DFT results

CaCsP (space group P4/nmm) by DFT (LDA) → stiffness matrix element C13 18.57 GPa, stiffness matrix element C33 44.53 GPa, stiffness matrix element C44 7.89 GPa, ν (Hill average) 0.291, polycrystalline P-wave velocity 3.594 km s⁻¹, v_t (polycrystal) 1.952 km s⁻¹
KSbSr (space group P63/mmc) by DFT (r2SCAN) → stiffness matrix element C13 13.61 GPa, stiffness matrix element C33 41.55 GPa, stiffness matrix element C44 21.84 GPa, ν (Hill average) 0.231, polycrystalline P-wave velocity 3.612 km s⁻¹, v_t (polycrystal) 2.137 km s⁻¹
Li2CaGeSe4 (space group I-42m) by DFT-PBEsol → stiffness matrix element C13 28.55 GPa, stiffness matrix element C33 50.96 GPa, stiffness matrix element C44 17.92 GPa, ν (Hill average) 0.305, polycrystalline P-wave velocity 3.824 km s⁻¹, v_t (polycrystal) 2.025 km s⁻¹
Fe5Ta4V (space group P4/mmm) by DFT-PBEsol → stiffness matrix element C13 192.4 GPa, stiffness matrix element C33 334.2 GPa, stiffness matrix element C44 68.33 GPa, highest spin moment of any atom 1.083 Bohr magnetons, ν (Hill average) 0.365, polycrystalline P-wave velocity 5.043 km s⁻¹
InMg2N (space group R-3m) by DFT (LDA) → stiffness matrix element C13 18.72 GPa, stiffness matrix element C33 114.6 GPa, stiffness matrix element C44 15.43 GPa, ν (Hill average) 0.275, polycrystalline P-wave velocity 5.180 km s⁻¹, v_t (polycrystal) 2.887 km s⁻¹
TaMnPd6 (space group P4/mmm), at 10 GPa by DFT (r2SCAN) → stiffness matrix element C13 192.2 GPa, stiffness matrix element C33 324.3 GPa, stiffness matrix element C44 132.8 GPa, highest spin moment of any atom 4.295 Bohr magnetons, ν (Hill average) 0.314, polycrystalline P-wave velocity 5.448 km s⁻¹
ordered Mg0.2Zn0.8S0.2Se0.8 (space group I-4m2) by DFT-PBEsol → stiffness matrix element C13 52.70 GPa, stiffness matrix element C33 86.30 GPa, stiffness matrix element C44 32.61 GPa, ν (Hill average) 0.325, polycrystalline P-wave velocity 4.552 km s⁻¹, v_t (polycrystal) 2.318 km s⁻¹
Co5Fe2Ni (space group I4/mmm) by DFT (r2SCAN) → stiffness matrix element C13 174.6 GPa, stiffness matrix element C33 246.8 GPa, stiffness matrix element C44 142.9 GPa, highest spin moment of any atom 2.956 Bohr magnetons, orbital contribution to the magnetic moment of the most magnetic element 0.051 Bohr magnetons, ν (Hill average) 0.320
LiS2TlZn (space group I-4m2) by DFT-PBEsol → stiffness matrix element C13 25.70 GPa, stiffness matrix element C33 56.54 GPa, stiffness matrix element C44 10.81 GPa, polycrystalline P-wave velocity 3.342 km s⁻¹, v_t (polycrystal) 1.744 km s⁻¹
IrMnRuTi (space group P42/mmc) by DFT-PBEsol → stiffness matrix element C13 202.3 GPa, stiffness matrix element C33 332.4 GPa, stiffness matrix element C44 149.7 GPa, highest spin moment of any atom 3.264 Bohr magnetons, ν (Hill average) 0.297, polycrystalline P-wave velocity 5.718 km s⁻¹
CrCu2Pd5 (space group I4/mmm), on the lattice of CrNi5Cu2 by DFT-PBEsol → stiffness matrix element C13 502.1 GPa, stiffness matrix element C33 655.3 GPa, stiffness matrix element C44 258.1 GPa, highest spin moment of any atom 1.812 Bohr magnetons, ν (Hill average) 0.359, polycrystalline P-wave velocity 7.617 km s⁻¹
CdGe2 (space group R-3m) by DFT-PBEsol → stiffness matrix element C13 42.08 GPa, stiffness matrix element C33 84.97 GPa, stiffness matrix element C44 11.17 GPa, ν (Hill average) 0.354, polycrystalline P-wave velocity 3.470 km s⁻¹, v_t (polycrystal) 1.651 km s⁻¹
BiPd2Te (space group P-6m2) by DFT (r2SCAN) → stiffness matrix element C13 76.29 GPa, stiffness matrix element C33 151.5 GPa, stiffness matrix element C44 30.49 GPa, ν (Hill average) 0.382, polycrystalline P-wave velocity 3.647 km s⁻¹, v_t (polycrystal) 1.596 km s⁻¹
AgAu (space group I41/amd), started as Fddd by BEEF-vdW → stiffness matrix element C13 87.43 GPa, stiffness matrix element C33 112.5 GPa, stiffness matrix element C44 37.86 GPa, energy per atom referenced to the I41/amd structure 0.000 meV per atom, ν (Hill average) 0.381, polycrystalline P-wave velocity 3.063 km s⁻¹
ordered Mg0.5Cd0.5BeS2 (space group P3m1) by DFT-PBEsol → stiffness matrix element C13 47.12 GPa, stiffness matrix element C33 171.0 GPa, stiffness matrix element C44 9.57 GPa, ν (Hill average) 0.368, polycrystalline P-wave velocity 5.573 km s⁻¹, v_t (polycrystal) 2.543 km s⁻¹
Co4IrNi3 (space group P3m1) by DFT (r2SCAN) → stiffness matrix element C13 121.5 GPa, stiffness matrix element C33 404.4 GPa, stiffness matrix element C44 83.06 GPa, highest spin moment of any atom 1.969 Bohr magnetons, ν (Hill average) 0.296, polycrystalline P-wave velocity 5.789 km s⁻¹